First-principles data

Compound, Symmetry, Case, Method, Remark, Result
SiGe, P-3m1, "(0001) biaxial strain, ε = +1.2%", PET-OMat-S (machine-learned potential), -, total energy per atom referenced to zero strain 3.445 meV/atom; mean in-plane stress σ∥ (positive = tensile) 2.069 GPa
LaBiFe₂O₆, R3, "(0001) biaxial strain, ε = +1.6%", PET-OMat-S (machine-learned potential), -, total energy per atom referenced to zero strain 6.217 meV/atom; mean in-plane stress σ∥ (positive = tensile) 4.839 GPa
Hg₄Zn₄S₅Se₃, Cm, "ε_[100] = +3%, uniaxial", Stillinger-Weber (force field), -, total energy per atom referenced to zero strain 4.635 meV/atom; uniaxial stress (tension positive) 2.155 GPa
cubic perovskite SrNbO₃, -, "(001) biaxial strain, ε = -2.4%", GGA-PBE, doubtful, total energy per atom referenced to zero strain 18.92 meV/atom
Na3As-type Rb₃As, P6₃/mmc, "(0001) biaxial strain, ε = -1%", MACE-MPA-0 (machine-learned potential), -, total energy per atom referenced to zero strain 0.808 meV/atom; mean in-plane stress σ∥ (positive = tensile) -0.297 GPa
PbBr₂, -, "2D sheet, +1.2% in-plane biaxial strain", MS2, -, total energy per atom referenced to zero strain 0.839 meV/atom; mean in-plane 2D stress (positive = tensile) 0.233 N/m
HgZn₃Te₄, Amm2, "ε_[010] = -1%, uniaxial", Stillinger-Weber (force field), -, total energy per atom referenced to zero strain 0.513 meV/atom; uniaxial stress (tension positive) -0.556 GPa
Ba3ZrTi2O9, Pmm2, +2.4% biaxial strain in the (001) plane, rigid-ion Morse (force field), doubtful, total energy per atom referenced to zero strain 13.98 meV/atom; mean in-plane stress σ∥ (positive = tensile) 6.572 GPa
Cd₄Hg₂STe₅, P3m1, "[0001] axis strained by +2%, remaining dimensions unchanged", Stillinger-Weber (force field), -, total energy per atom referenced to zero strain 3.019 meV/atom; uniaxial stress (tension positive) 1.480 GPa
Hf4CN, I-4m2, -2.25% biaxial strain in the (001) plane, GGA-PBEsol, doubtful, total energy per atom referenced to zero strain 23.28 meV/atom
Sn₂S₃Se, Pmc2₁, "[010] axis strained by +2%, remaining dimensions unchanged", SevenNet-0+D3(BJ) (machine-learned potential), -, total energy per atom referenced to zero strain 2.731 meV/atom; uniaxial stress (tension positive) 1.838 GPa
SrC₂N₂S₂, C2/c, "ε_[010] = -2.4%, uniaxial", PET-OMat-S (machine-learned potential), -, total energy per atom referenced to zero strain 1.054 meV/atom; uniaxial stress (tension positive) -0.626 GPa